With GGA-PBEsol, we obtain for cubic TaMoNiAl (F-43m, no. 216) a G_VRH of 73.00 GPa, an E_VRH of 195.2 GPa, a C11 of 292.3 GPa, a C12 of 153.1 GPa, a C44 of 75.38 GPa and a Poisson's ratio (Hill) of 0.337.

With PET-MAD-S 1.6 (machine-learned potential), we obtain for orthorhombic Hg3S2Se (Cmc21, no. 36) a G_VRH of 13.03 GPa, an E_VRH of 36.04 GPa, a Poisson's ratio (Hill) of 0.383, a longitudinal sound velocity vl (polycrystalline) of 3.020 km s⁻¹, a polycrystalline shear wave velocity of 1.314 km s⁻¹ and a Debye temperature (elastic) of 146.7 K.

Calculations on tetragonal Hf2PtPb (P4/mmm, no. 123) with PET-OMat-S (machine-learned potential) yield a G_VRH of 25.54 GPa, an E_VRH of 71.60 GPa, a ΔH_mix relative to Hf3Pb (Pm-3m) and Pt3Pb (Pm-3m) of -318.3 meV/atom, a Poisson's ratio (Hill) of 0.402, a longitudinal sound velocity vl (polycrystalline) of 3.167 km s⁻¹ and a polycrystalline shear wave velocity of 1.284 km s⁻¹.

With PET-OMat-S (machine-learned potential), we obtain for Ga4AlN3P2 (C2) a G_VRH of 73.82 GPa, an E_VRH of 183.0 GPa, a Poisson's ratio (Hill) of 0.239, a calculated Vickers hardness (empirical relation) of 11.15 GPa, a longitudinal sound velocity vl (polycrystalline) of 6.828 km s⁻¹ and a polycrystalline shear wave velocity of 3.997 km s⁻¹.

With PET-OMAD-S (machine-learned potential), we obtain for hexagonal ScPdP (P-62m, no. 189) a G_VRH of 70.19 GPa, an E_VRH of 179.7 GPa, a C11 of 224.4 GPa, a C12 of 91.28 GPa, a C13 of 91.22 GPa and a C33 of 228.9 GPa.

With MACE-MPA-0 (machine-learned potential), we obtain for TaMoRuCo5 (Amm2) a G_VRH of 102.3 GPa, an E_VRH of 267.9 GPa, a Poisson's ratio (Hill) of 0.310, a longitudinal sound velocity vl (polycrystalline) of 5.727 km s⁻¹, a polycrystalline shear wave velocity of 3.008 km s⁻¹ and a Debye temperature (elastic) of 433.2 K.

Calculations on monoclinic SrPbCu4O6 (C2/m, no. 12) with MACE-MPA-0 (machine-learned potential) yield a G_VRH of 33.20 GPa, an E_VRH of 87.71 GPa, a maximum zone-centre vibrational frequency of the computational cell of 522.2 1/cm, a Poisson's ratio (Hill) of 0.321, a longitudinal sound velocity vl (polycrystalline) of 4.426 km s⁻¹ and a polycrystalline shear wave velocity of 2.273 km s⁻¹.

Calculations on Cs2MnBr6 (Fm-3m) with MACE-MPA-0 (machine-learned potential) yield a G_VRH of 4.68 GPa, an E_VRH of 11.47 GPa, a C11 of 12.49 GPa, a C12 of 4.14 GPa, a C44 of 5.06 GPa and a Poisson's ratio (Hill) of 0.224.

With GGA-PBEsol, we obtain for zinc-blende magnesium sulphide a G_VRH of 18.22 GPa, an E_VRH of 49.53 GPa, a C11 of 71.24 GPa, a C12 of 52.07 GPa, a C44 of 27.99 GPa and a Poisson's ratio (Hill) of 0.359.

In experiments on ZnAl2O4 (gahnite, Fd-3m), the shear modulus is 95.1 GPa (Voigt-Reuss-Hill average, Brillouin scattering). In experiments on ZnAl2O4 (spinel, Fd-3m), the Young's modulus is 242 GPa (ceramic, fully dense). Calculations on orthorhombic ZnAl2O4 (zinc aluminate) (Cmcm, no. 63) with rigid-ion Morse (force field) yield a G_VRH of 107.0 GPa, an E_VRH of 278.6 GPa, a maximum zone-centre vibrational frequency of the computational cell of 866.8 1/cm, a Poisson's ratio (Hill) of 0.301, a longitudinal sound velocity vl (polycrystalline) of 8.533 km s⁻¹ and a polycrystalline shear wave velocity of 4.551 km s⁻¹.

With EAM (force field), we obtain for Co4PdPt3 (Cm) a G_VRH of 51.48 GPa, an E_VRH of 143.8 GPa, a maximum zone-centre vibrational frequency of the computational cell of 307.5 1/cm, a Poisson's ratio (Hill) of 0.397, a longitudinal sound velocity vl (polycrystalline) of 4.460 km s⁻¹ and a polycrystalline shear wave velocity of 1.845 km s⁻¹.

Calculations on cubic Co4AgSe8 (F-43m, no. 216) with PET-OMat-S (machine-learned potential) yield a G_VRH of 14.87 GPa, an E_VRH of 40.88 GPa, a C11 of 74.07 GPa, a C12 of 44.67 GPa, a C44 of 14.98 GPa and a Poisson's ratio (Hill) of 0.375.

Calculations on cubic ordered Al0.75Ga0.25As (P-43m, no. 215) with GGA-PBEsol yield a G_VRH of 40.17 GPa, an E_VRH of 101.5 GPa, a C11 of 108.0 GPa, a C12 of 53.37 GPa, a C44 of 51.99 GPa and a Poisson's ratio (Hill) of 0.264.

With EAM (force field), we obtain for Fe3Co3Ni2 (R-3m) a G_VRH of 51.61 GPa, an E_VRH of 139.3 GPa, a C11 of 269.5 GPa, a C12 of 113.8 GPa, a C13 of 82.19 GPa and a C33 of 293.3 GPa.

Calculations on tetragonal Ca4GaP (P4/mmm, no. 123) with PET-OMat-S (machine-learned potential) yield a G_VRH of 18.11 GPa, an E_VRH of 45.99 GPa, a C11 of 52.42 GPa, a C12 of 34.11 GPa, a C13 of 13.62 GPa and a C33 of 72.24 GPa.

Calculations on orthorhombic CoCuAl2 (Cmme, no. 67) with MACE-MPA-0 (machine-learned potential) yield a G_VRH of 81.86 GPa, an E_VRH of 208.4 GPa, a Poisson's ratio (Hill) of 0.273, a longitudinal sound velocity vl (polycrystalline) of 6.655 km s⁻¹, a polycrystalline shear wave velocity of 3.718 km s⁻¹ and a Debye temperature (elastic) of 532.9 K.

With GGA-PBEsol, we obtain for rhombohedral In2Ga5P3Sb4 (R3m, no. 160) a G_VRH of 32.18 GPa, an E_VRH of 81.53 GPa, a C11 of 106.2 GPa, a C12 of 38.44 GPa and a C13 of 29.50 GPa.

Calculations on orthorhombic GdPd2GaSi2 (Cmmm, no. 65) with PET-OMat-S (machine-learned potential) yield a G_VRH of 51.32 GPa, an E_VRH of 133.6 GPa, a maximum zone-centre vibrational frequency of the computational cell of 347.2 1/cm, a ΔH_mix relative to GdPd2Ga3 (P6/mmm) and GdPd2Si3 (P6/mmm) of -14.54 meV/atom, a Poisson's ratio (Hill) of 0.301 and a longitudinal sound velocity vl (polycrystalline) of 4.745 km s⁻¹.

With PET-MAD-S 1.6 (machine-learned potential), we obtain for monoclinic Sn3Ge3Si (Cm, no. 8) a G_VRH of 29.15 GPa, an E_VRH of 73.83 GPa, a Poisson's ratio (Hill) of 0.267 and a calculated Vickers hardness (empirical relation) of 4.401 GPa.

Calculations on CsUHfTe5 (Pmma) with PET-OMat-S (machine-learned potential) yield a G_VRH of 9.28 GPa, an E_VRH of 22.98 GPa, a maximum zone-centre vibrational frequency of the computational cell of 171.5 1/cm, a Poisson's ratio (Hill) of 0.238, a longitudinal sound velocity vl (polycrystalline) of 2.003 km s⁻¹ and a polycrystalline shear wave velocity of 1.174 km s⁻¹.

With PET-MAD-S 1.6 (machine-learned potential), we obtain for AgAu3Hg4Se2S2 (P1) (remark: doubtful: it relaxed to a cell whose proportions differ from the given one's by over 8%) a G_VRH of 4.59 GPa, an E_VRH of 13.04 GPa, a maximum zone-centre vibrational frequency of the computational cell of 329.3 1/cm, a ΔH_mix relative to AgAu3Hg4S4 (P-1) and AgAu3Hg4Se4 (P-1) of 0.974 meV/atom, a Poisson's ratio (Hill) of 0.421 and a longitudinal sound velocity vl (polycrystalline) of 1.903 km s⁻¹.

With SevenNet-l3i5 (machine-learned potential), we obtain for triclinic La4InGa3O12 (P-1, no. 2) a G_VRH of 65.66 GPa, an E_VRH of 171.9 GPa, a maximum zone-centre vibrational frequency of the computational cell of 625.8 1/cm, a ΔH_mix relative to LaInO3 (Pnma) and LaGaO3 (Pnma) of 14.05 meV/atom, a Poisson's ratio (Hill) of 0.309 and a longitudinal sound velocity vl (polycrystalline) of 5.856 km s⁻¹.

With HSE, we obtain for cubic La4Si3 (I-43d, no. 220) a G_VRH of 33.37 GPa, an E_VRH of 82.68 GPa, a C11 of 108.3 GPa, a C12 of 24.96 GPa, a C44 of 28.74 GPa and a Poisson's ratio (Hill) of 0.239.

With AM05, we obtain for Ba6SnGeO2 (Fm-3m) a G_VRH of 27.57 GPa, an E_VRH of 67.46 GPa, a maximum zone-centre vibrational frequency of the computational cell of 308.0 1/cm, a Poisson's ratio (Hill) of 0.224, a longitudinal sound velocity vl (polycrystalline) of 3.739 km s⁻¹ and a polycrystalline shear wave velocity of 2.231 km s⁻¹.